Simulation summary

compound & case & functional & remark & result \\
\hline
4H-SiC(000-1) with a monolayer of H (one on each outermost C atom) & etch step (*Si)3CH + HCl(g) → (*Si)3CCl + H2(g) (HCl replacing H), cell area 0.98 nm² & r2SCAN+rVV10 & not checked against measurements; on the hexagonally stacked one of this polytype's two terraces & adsorption energy of the pre-reaction complex (negative if exothermic) -0.18 eV; net energy change from isolated reactants to isolated products 0.68 eV; reaction energy from separated reactants to adsorbed products 0.63 eV; desorption energy of the gas-phase product 0.05 eV \\
In2O3 (Ia-3) with Ge on 1.56% of the In sites (4.8×10²⁰ cm⁻³) & periodic array of neutral dopants, site beside 6 O, at the undoped r2SCAN lattice, site symmetry -3, no spin-orbit coupling & TASK on r2SCAN geometries & not checked against measurements; another form is close in energy, and other methods may prefer it & dopant-induced VB edge shift (host-core reference) -0.005 eV; spectral weight retained by the valence band edge 95 %; Ge share of the VB edge 0.0 %; shift of the conduction band minimum on doping, referenced to the host atomic cores -0.080 eV; fraction of spectral weight preserved at the conduction band edge 99 %; Ge-projected weight of the conduction-band edge 1.4 % \\